First-principles data

hP12-tungsten diboride (P6₃/mmc, hexagonal)
functional: optB86b-vdW
density of states within about 0.4 eV of the Fermi energy: 0.278 states/eV per atom

LiAuHg₄In₂S₈ (Pm, monoclinic)
functional: MACE-MPA-0 (machine-learned potential)
remark: doubtful: the cell and its end members may not have kept one structure
enthalpy of mixing ΔH_mix from the Pmn21 end members LiHg₂InS₄ and AuHg₂InS₄: 0.153 meV/atom

Sc₃RuGa₂Al₂Zn (Amm2, orthorhombic)
functional: vdW-DF
density of states within about 0.4 eV of the Fermi energy: 0.706 states/eV per atom

KHS (Cmcm), As substituting for S, 1 in 8
functional: DFT-PBEsol
substitution energy E_sub: 2.82 eV

Pb3Hf2SnO9 (P3m1), N substituting for O (site 2 of 3), 1 in 18
functional: DFT-r2SCAN
cell length a: 5.842 angstrom
cell parameter along the c axis: 7.250 angstrom
avg. dopant–NN distance (2 neighbors): 2.182 angstrom
ΔV_atom/V_atom: 0.842 %

AgBiOSe(101) surface (P4/nmm, tetragonal), film 3.7 angstroms in thickness
functional: DFT-r2SCAN
electron affinity: 3.30 eV

Al2CO (P-4m2), neutral O vacancy, 32-atom cell, from the pure elements
functional: WC
E_f: 6.15 eV

Cu₂Sb₃(10-11) surface (R-3c, rhombohedral), film 14.0 angstroms in thickness
functional: DFT-HSE06
work function: 4.52 eV

NiPt₃Si₄ (Pm, monoclinic)
functional: DFT-PBEsol
longitudinal wave velocity of the polycrystalline aggregate: 5.221 km/s
polycrystalline transverse sound velocity: 2.709 km/s
Debye temperature (elastic): 373.3 K

Ba3MgO (Pm-3m), S substituting for O, 1 in 8
functional: DFT-r2SCAN
density of states within about 0.4 eV of the Fermi energy: 0.895 states/eV per atom

BaCaMgTe₃ (Cmcm, orthorhombic), neutral V_{Te} (6-fold site), cell size N_atoms = 36
functional: DFT-HSE06
average outward relaxation of the first-neighbor shell around the defect: -0.086 angstrom
maximum host-atom displacement: 0.437 angstrom

BeCu2I4 (I-42m), (101) surface, 5.3 Å film
functional: DFT-PBEsol
surface energy σ: 0.14 J/m2

Hf₂TiS₄Se₂ (C2/m, monoclinic), 2D slab, 2 layers thick
functional: DFT (LDA)
ionisation energy: 5.84 eV

V₂GaC (R3m, rhombohedral)
functional: TPSS
computed band-gap energy: 0.00 eV

GeBi₂Te₄ (R-3m, rhombohedral), W_{Bi}, 1 of 8 replaced
functional: rVV10
substitution energy E_sub: 2.48 eV

Ag3Ga2, (0001) film, about 11 Å thick, with In for the outermost Ga
functional: DFT-r2SCAN
remark: doubtful: this method may have relaxed the cell to another structure than the given one
work function: 4.25 eV

Au3CuIn (Pmmn)
functional: MS-B86bl
computed band-gap energy: 0.00 eV

La₂NiCuO₆ (R-3, rhombohedral)
functional: DFT-PBEsol
atomic volume: 11.1 Å3/atom

HfNbSn(100) surface (I4/mmm, tetragonal), film 8.0 angstroms in thickness
functional: vdW-DF-cx
density of states within about 0.2 eV of the Fermi energy: 1.244 states/eV per atom

Ga3AlP3Sb (R3m)
functional: DFT-HSE06
cell length a: 3.983 angstrom
cell parameter along the c axis: 39.13 angstrom
theoretical density: 4.178 g/cc
mean distance to the closest neighbouring atom: 2.396 angstrom
minimum atomic pair distance r_min: 2.352 angstrom

Zr₂CoGa₃(10-10) surface (P6₃/mmc, hexagonal), film 9.0 angstroms in thickness
functional: DFT-HSE06
computed band-gap energy: 0.00 eV

Zr4Al (I4/m), (110) surface, 9.9 Å film
functional: vdW-DF3-opt1
work function: 3.55 eV

SrBi₂O₆ (P-31m, trigonal), Mg_{Bi}, 1 of 6 replaced
functional: DFT-HSE06
substitution energy E_sub: 1.83 eV

ScIrBi(110) surface (F-43m, cubic), film 4.5 angstroms in thickness
functional: DFT-PBEsol
density of states within about 0.2 eV of the Fermi energy: 1.025 states/eV per atom

Zr₂AuZn (I4/mmm, tetragonal), neutral V_{Zn}, cell size N_atoms = 32
functional: HISS
density of states within about 0.4 eV of the Fermi energy: 0.770 states/eV per atom

ZrCu₆Ga₆ (C2/m, monoclinic), neutral V_{Ga} (site 1 of 3), cell size N_atoms = 26
functional: DFT-PBEsol
density of states within about 0.4 eV of the Fermi energy: 0.354 states/eV per atom

Ca₃TaN₃(001) surface (Cmcm, orthorhombic), film 12.7 angstroms in thickness
functional: DFT-r2SCAN
electron affinity: 2.80 eV

CsLuTe₂(11-20) surface (R-3m, rhombohedral), film 8.8 angstroms in thickness
functional: DFT-PBEsol
computed band-gap energy: 1.66 eV

Mg₆LaIn₂ (P4/mmm, tetragonal), Ga_{In}, 1 of 8 replaced
functional: DFT-PBEsol
substitution energy E_sub: -0.21 eV

ScZr₅Ru₄(110) surface (P4/mmm, tetragonal), film 9.2 angstroms in thickness
functional: DFT-r2SCAN
surface energy σ: 1.85 J/m2

Sn₂Pt₂SSe₇ (Cm, monoclinic), 2D slab, 1-layer-thick film
functional: DFT-r2SCAN
remark: doubtful
electron affinity: 4.76 eV

Hg2ZnSeTe2 (P3m1), neutral Se-on-Hg antisite (next to 4 Te), 24-atom cell
functional: optB88-vdW
net μ_spin per cell: 2.004 μB
maximum local spin moment: 0.470 μB